CHCHCHC/Ru(10-11) adsorption system | rev-vdW-DF2 | shortest C–Ru bond length between adsorbate and surface 2.05 Å | longest C-C bond length in the adsorbate 1.46 Å | d_max(C-H) within the adsorbate 1.14 Å